Simulation summary

* rhombohedral BeSSi₂ (space group No. 160): DFT (r2SCAN) energy of formation -0.3 eV/atom
* rhombohedral B₂KNbO₆ (space group No. 148): DFT (r2SCAN) energy of formation -2.7 eV/atom
* V2RuSi (space group P4122): DFT (r2SCAN) energy of formation -0.6 eV/atom
* HgGe6SiSb2 (space group I-4m2): DFT (r2SCAN) energy of formation 0.1 eV/atom